Calculated properties

At the LAK + Boltzmann transport with a constant mean free path level, B11 TiAu (P4/nmm) (r2SCAN structure) (remark: the same calculation in r2SCAN missed its lab check; so anisotropic that a polycrystal's value can lie far from the mean) shows an apparent carrier density from the size of the mean Hall coefficient at 295 K of 5.94 ×10²² cm⁻³ and a Hall mobility at 295 K per nm of mean free path of 0.755 cm²/(V s).
According to r²SCAN + Boltzmann transport with a constant mean free path, LiCaSi2 (Pnma) (r2SCAN structure, axes b < a < c) (remark: this method missed its lab check; so anisotropic that a polycrystal's value can lie far from the mean) has an apparent carrier density from the size of the mean Hall coefficient at 295 K of 1.11 ×10²² cm⁻³ and a Hall mobility at 295 K per nm of mean free path of 2.08 cm²/(V s).
According to HSE06 + Boltzmann transport with a constant mean free path, rhombohedral Zr3O (No. 167) (r2SCAN lattice parameters and atomic positions) (remark: the same calculation in r2SCAN missed its lab check; so anisotropic that a polycrystal's value can lie far from the mean) has an apparent carrier density from the size of the mean Hall coefficient at 295 K of 0.651 ×10²² cm⁻³ and a Hall mobility at 295 K per nm of mean free path of 2.59 cm²/(V s).
At the LAK + Boltzmann transport with a constant mean free path level, tetragonal Hf3Si2 (No. 127) (r2SCAN lattice parameters and atomic positions) (remark: the same calculation in r2SCAN missed its lab check) shows an apparent carrier density from the size of the mean Hall coefficient at 295 K of 9.89 ×10²² cm⁻³ and a Hall mobility at 295 K per nm of mean free path of 0.398 cm²/(V s).
At the r²SCAN + Boltzmann transport with a constant mean free path level, hexagonal Pt5La (No. 191) (r2SCAN lattice parameters and atomic positions) (remark: this method missed its lab check; the bands' parts of the mean Hall coefficient nearly cancel, so unequal scattering could change even its sign; so anisotropic that a polycrystal's value can lie far from the mean) shows an apparent carrier density from the size of the mean Hall coefficient at 295 K of 6.40 ×10²² cm⁻³ and a Hall mobility at 295 K per nm of mean free path of 0.906 cm²/(V s).
At the r²SCAN + Boltzmann transport with a constant mean free path level, tetragonal NiSrSi3 (No. 107) (r2SCAN lattice parameters and atomic positions) (remark: this method missed its lab check; the bands' parts of the mean Hall coefficient nearly cancel, so unequal scattering could change even its sign) shows an apparent carrier density from the size of the mean Hall coefficient at 295 K of 5.56 ×10²² cm⁻³ and a Hall mobility at 295 K per nm of mean free path of 0.734 cm²/(V s).
At the LAK + Boltzmann transport with a constant mean free path level, Sr4In2N (I41/amd) (r2SCAN structure) (remark: the same calculation in r2SCAN missed its lab check; so anisotropic that a polycrystal's value can lie far from the mean) shows an apparent carrier density from the size of the mean Hall coefficient at 295 K of 0.396 ×10²² cm⁻³ and a Hall mobility at 295 K per nm of mean free path of 3.98 cm²/(V s).
According to HSE06 + Boltzmann transport with a constant mean free path, orthorhombic AlPdCa (No. 57) (relaxed using the r2SCAN functional, c the shortest axis and b the longest) (remark: the same calculation in r2SCAN missed its lab check; so anisotropic that a polycrystal's value can lie far from the mean) has an apparent carrier density from the size of the mean Hall coefficient at 295 K of 1.02 ×10²² cm⁻³ and a Hall mobility at 295 K per nm of mean free path of 2.87 cm²/(V s).
At the r²SCAN + Boltzmann transport with a constant mean free path level, orthorhombic Sr3Li4Sb4 (No. 71) (r²SCAN geometry, a < b < c setting) (remark: this method missed its lab check; without dispersion, so weakly bound layers or chains may lie too far apart; its Fermi surface is small, so slight doping could change this greatly; so anisotropic that a polycrystal's value can lie far from the mean) shows an apparent carrier density from the size of the mean Hall coefficient at 295 K of 0.0693 ×10²² cm⁻³ and a Hall mobility at 295 K per nm of mean free path of 5.03 cm²/(V s).
At the PBEsol + Boltzmann transport with a constant mean free path level, monoclinic PtCaSi (No. 14) (after r2SCAN structural relaxation, unit cell with b < a < c) (remark: the same calculation in r2SCAN missed its lab check) shows an apparent carrier density from the size of the mean Hall coefficient at 295 K of 2.70 ×10²² cm⁻³ and a Hall mobility at 295 K per nm of mean free path of 0.670 cm²/(V s).
According to HSE06 + Boltzmann transport with a constant mean free path, orthorhombic In2CuCa (No. 63) (structure optimized with r2SCAN, axes chosen so that b > c > a) (remark: the same calculation in r2SCAN missed its lab check) has an apparent carrier density from the size of the mean Hall coefficient at 295 K of 6.26 ×10²² cm⁻³ and a Hall mobility at 295 K per nm of mean free path of 0.508 cm²/(V s).
According to r²SCAN + spin-orbit coupling + Boltzmann transport with a constant mean free path, tetragonal Pb4Pt (No. 125) (r2SCAN lattice parameters and atomic positions) (remark: the same calculation in r2SCAN missed its lab check; the mean Hall coefficient's sign depends on the scattering that is assumed) has an apparent carrier density from the size of the mean Hall coefficient at 295 K of 1.40 ×10²² cm⁻³ and a Hall mobility at 295 K per nm of mean free path of 2.12 cm²/(V s).